Simulation summary

Within DFT-r2SCAN, a Ga atom (bonded to 4 O; 3.86 Å from the defect) at interstitial H (charge +1; as a hydroxyl; nearest metals Ga at 2.4 Å, Zn at 2.5 Å, Zn at 2.5 Å, Zn at 2.6 Å and Zn at 2.8 Å) in gallium zinc oxide (amorphous, 1 Ga per 2 Zn) (remark: such values missed their lab check; a learned potential made the glass; includes a lasting rearrangement of the glass) is found to have a ⁷¹Ga NMR quadrupolar coupling parameter C_Q of -17.3 MHz and a quadrupolar asymmetry parameter η_Q of 0.80. Within rev-vdW-DF2, surface-bound AlH2(CH3O) on aluminum-terminated Al3Ta(110) is found to have a shortest bond from adsorbate Al to surface Al of 2.70 Å, a shortest adsorbate-to-substrate Al–Ta bond distance of 2.78 Å, a shortest adsorbate-to-substrate O–Al bond distance of 1.89 Å, a shortest adsorbate-to-substrate H–Al bond distance of 1.76 Å, a d(C–H) in the adsorbate of 1.10 Å and a d(Al–O) in the adsorbate of 1.87 Å. Within ωB97M-V//ωB97X-D3(BJ), the Sn(OAc)⁺ + OAc⁻ channel in the electron-impact ion-pair dissociation of gas-phase Sn(OAc)2 (remark: not checked against measurements) is found to have a thermodynamic energy threshold E_thr at 0 K of 7.58 eV. EtSH adsorbed on α-cristobalite SiO2(101) with 4.9 F per nm² (coverage 0.61 per nm², intact) was studied in RPA+rSE@PBEsol//r2SCAN+rVV10 (remark: not checked against measurements), where its adsorption energy (negative if bound) equals -0.34 eV.